DFT results

Calculations on alpha-MnSO4 with PBE yield a largest spin moment on one atom of 4.544 μB. Experiment gives MnSO4 (Cmcm) an ordered moment of 4.8 μB (orthorhombic, for Mn, 4.2 K).